Relaxed structures from a DFT study of the aqueous oxidation of the Si-H bond of Si(OSiH3)(SiH3)2-H (a cluster model of silicon's native oxide) by H2O2 with F⁻; 3 further explicit waters, its parts already together, multistep oxidation

They can include metastable forms and fragments. Learned potentials proposed many of the starting structures.

The reactants' complex (1 F, 18 H, 6 O and 4 Si atoms, charge -1, singlet), relaxed in B3LYP-D4 in a continuum of water:
29
pbc="F F F"
Si -0.278 -2.964 -0.283
O 0.675 -1.63 -0.07
Si 1.072 -0.197 -0.825
Si -0.261 0.203 -2.723
Si 3.336 -0.321 -1.447
H 0.898 0.899 0.16
O -3.209 0.637 0.484
O -2.192 -0.377 0.644
F -1.156 0.231 2.885
O 1.057 -1.18 2.817
O -1.622 2.736 -0.149
O -0.291 2.563 2.215
H 0.592 -4.126 -0.584
H -1.029 -3.221 0.965
H -1.207 -2.74 -1.416
H 0.142 1.516 -3.294
H -0.01 -0.846 -3.748
H -1.714 0.233 -2.423
H 4.201 -0.584 -0.266
H 3.766 0.958 -2.075
H 3.54 -1.42 -2.429
H -2.681 1.429 0.186
H -1.797 -0.161 1.549
H 0.219 -0.649 2.88
H 1.095 -1.429 1.878
H -2.097 3.58 -0.17
H -1.102 2.75 0.698
H 0.654 2.454 2.03
H -0.602 1.656 2.509

The products' complex (1 F, 18 H, 6 O and 4 Si atoms, charge -1, singlet), relaxed in B3LYP-D4 in a continuum of water:
29
pbc="F F F"
Si 0.698 -2.738 -0.213
O 0.51 -1.326 0.629
Si 1.262 0.134 0.912
Si 3.542 -0.018 0.343
Si 0.855 0.614 3.179
H -0.341 1.601 0.128
O 0.611 1.283 -0.071
O -2.573 -0.462 -2.171
F -1.74 1.96 0.425
O 0.162 0.055 -2.618
O -2.942 2.297 -1.859
O -2.414 -0.582 0.647
H 0.814 -3.856 0.752
H 1.93 -2.663 -1.036
H -0.486 -2.944 -1.075
H 4.149 -1.233 0.95
H 3.726 -0.079 -1.131
H 4.263 1.176 0.861
H 1.386 1.956 3.54
H 1.522 -0.399 4.041
H -0.604 0.588 3.468
H 0.367 0.54 -1.794
H -2.552 -0.655 -1.206
H -0.783 -0.198 -2.506
H -2.347 2.8 -2.435
H -2.465 2.235 -0.984
H -2.784 0.5 -2.194
H -2.224 0.393 0.625
H -1.54 -0.984 0.79

An intermediate (1 F, 18 H, 6 O and 4 Si atoms, charge -1, singlet), relaxed in B3LYP-D4 in a continuum of water:
29
pbc="F F F"
Si 1.782 -1.288 2.457
O 0.797 -1.13 1.159
Si -0.367 0.08 0.511
Si 1.385 1.392 -0.346
Si -1.333 0.729 2.564
H -1.054 -0.939 -0.325
O -1.763 2.581 0.011
O -1.718 1.209 -0.446
F -4.024 0.498 -0.508
O -1.048 0.925 -3.172
O 1.397 -2.703 -1.007
O 0.58 -1.364 -3.279
H 3.17 -1.564 2.006
H 1.788 -0.044 3.272
H 1.338 -2.412 3.322
H 2.313 1.75 0.766
H 2.189 0.606 -1.323
H 0.993 2.663 -1.019
H -1.152 -0.336 3.594
H -0.703 1.958 3.122
H -2.793 0.992 2.453
H -1.263 3.051 -0.68
H 1.178 -2.182 -0.196
H -1.315 1.064 -2.238
H -0.489 0.117 -3.157
H 0.892 -3.525 -0.919
H -3.049 0.795 -0.467
H 1.408 -1.098 -3.706
H 0.862 -1.822 -2.449

An intermediate (1 F, 18 H, 6 O and 4 Si atoms, charge -1, singlet), relaxed in B3LYP-D4 in a continuum of water:
29
pbc="F F F"
Si 1.959 -1.955 2.03
O 1.414 -0.528 1.425
Si 0.673 -0.066 -0.125
Si 2.237 -0.941 -1.64
Si -1.374 -1.188 0.086
H 0.733 1.384 0.158
O 0.357 1.169 3.246
O -1.033 0.875 2.994
F -0.207 0.581 -1.873
O -1.821 2.901 1.419
O -1.818 2.575 -1.292
O -0.998 -0.725 -4.049
H 3.439 -1.945 2.142
H 1.558 -3.08 1.144
H 1.381 -2.171 3.38
H 2.853 0.136 -2.465
H 3.352 -1.67 -0.967
H 1.592 -1.901 -2.578
H -1.606 -2.087 -1.08
H -2.524 -0.244 0.139
H -1.441 -2.042 1.307
H 0.816 0.562 2.605
H -1.306 1.615 2.38
H -1.8 2.765 0.436
H -1.269 3.683 1.575
H -1.23 1.819 -1.549
H -2.704 2.315 -1.587
H -0.537 -1.576 -4.027
H -0.696 -0.263 -3.231
